DFT results

Task: estimate the r2SCAN meta-GGA result for monoclinic Na₃Sr₂IrO₆ [C2/m].
Answer: maximum magnetic moment on an individual atom 0.86 μB, saturation magnetization 0.00 T and energetic preference for ferromagnetism over the lowest-lying alternative ordering -7 meV per magnetic atom